First-principles data

We ran LAK on r2SCAN geometries on a Ga atom (bonded to 4 O; 3.74 Å from the defect) at an O vacancy (charge 0; the missing O was bonded to 2 In, 1 Ga and 1 Zn; nearest metals In at 1.4 Å, Ga at 1.6 Å, In at 2.5 Å, Zn at 2.6 Å and Ga at 3.7 Å) in non-crystalline In–Ga–Zn oxide with [In]:[Ga]:[Zn] = 1:3:2 (remark: such values missed their lab check; a learned potential made the glass) and found that its gallium-71 quadrupolar coupling C_Q is -20.1 MHz.
When B substituting for Hf in monoclinic HfO$_2$ (defect charge -1, off-center B resembling an interstitial next to a vacancy, scattering by free carriers excluded, 1e20 defects per cm³, mean over crystal directions) is calculated with PBEsol (partly with r2SCAN force constants) + T-matrix and Boltzmann transport (remark: the same calculation in r2SCAN missed its lab check on dopants that give free carriers; the defect's scattering is probably a little low; the host's anharmonic force constants fit less well than usual), the κ$_L$ reduction at 300 K is 25 % and the increase in thermal resistivity at 300 K is 26 m K/kW.